[DFT (PBEsol)] tetragonal Cu4Pt5Mo (space group P4/mmm): density of states within about 0.2 eV of the Fermi level = 0.781 states/eV per atom
[HSEsol] ScOBr (space group Pmmn), sheet, 3 layers: calculated smallest direct gap = 4.846 eV, hole mass (harmonic mean over directions) = 1.034 m_e
[DFT (r2SCAN)] (100) tetragonal InAg3 surface (space group I4/mmm), 8.3 Å slab: surface energy = 0.9 J/m²
[HSE06@PBE] monoclinic PtSnHfS6 (space group Cm): calculated band gap = 2.0 eV
[PBE0@PBE] (11-20) trigonal Zn2CdSe3 surface (space group P3m1), 8.2 Å slab: calculated band gap = 3.3 eV
[hybrid DFT (HSE06)] (100) tetragonal Rh2TbB2C surface (space group I4/mmm), 3.8 Å slab: calculated band gap = 0.0 eV
[DFT (PBEsol)] (11-20) rhombohedral Cu3Ni2Ru2 surface (space group R3m), 6.4 Å slab: density of states within about 0.2 eV of the Fermi level = 1.143 states/eV per atom, spin polarisation near the Fermi level = -10.00 %, largest spin moment on one atom = 0.439 μB
[DFT (r2SCAN)] (11-20) hexagonal GaMg3 surface (space group P-6m2), 4.8 Å slab: calculated band gap = 0.0 eV
[DFT (PBEsol)] TiTaIn2 (space group P4/mmm), (110) surface, 6.2 Å film: surface energy = 1.5 J/m²
[r2SCAN+rVV10] orthorhombic V3C (space group Cmcm), sulfur substituting for carbon, substitution level 1/6: density of states within about 0.4 eV of the Fermi level = 0.501 states/eV per atom
[r2SCAN+D3(BJ)] monoclinic ScSbSe3 (space group Cm): bulk modulus = 38 GPa
[DFT (PBEsol)] NiCo2Ta, (100)-cut slab, approximately 9 Å thick, with Ir on the outermost Co sites: net magnetic moment = 0.2 μB per atom
[DFT (r2SCAN)] (10-10) hexagonal CuHf6As2 surface (space group P-62m), 12.7 Å slab: mean distance to the nearest neighbour = 2.707 Å, distance between the film's outermost nuclei = 11.09 Å, shortest distance between two atoms = 2.591 Å
[DFT (r2SCAN)] tetragonal Al5Ni2PtCo2 (space group P4mm), neutral aluminum vacancy (next to 8 Co), 40 atoms/cell: density of states within about 0.4 eV of the Fermi level = 0.386 states/eV per atom
[hybrid DFT (HSE06)] (100) tetragonal CdK2GeSe4 surface (space group I-4), 3.8 Å slab: electron affinity = 3.3 eV
[DFT (LDA)] triclinic SnCsSe3 (space group P-1) (remark: doubtful: it includes the strain energy of another functional's geometry): formation energy = -0.7 eV per atom